Calculations on ZnSiSbAs (No. 24) with B1WC (remark: doubtful: it includes the strain energy of another functional's geometry) yield a mixing enthalpy with respect to I-42d ZnSiAs2 and I-42d ZnSiSb2 of 34.10 meV atom⁻¹.